Compound	Space group	Case	Functional	Result
Ga5AlSn	No. 123	neutral gallium-on-tin antisite (Ga_Sn), supercell size: 28 atoms	LDA	DOS near E_F (about ±0.4 eV) 0.407 states/eV per atom
Cu2HgSnSSe3	No. 8	-	vdW-DF3-opt1	computed HOMO-LUMO energy gap ΔE_HL 0.000 eV
Mg7Zn2Al2	No. 12	(010) slab, film 8.2 angstroms in thickness	r2SCAN	E_vac − E_F 3.51 eV
Mg2GeSiO6	No. 14	-	rigid-ion Morse (force field)	bulk modulus B_0 230 GPa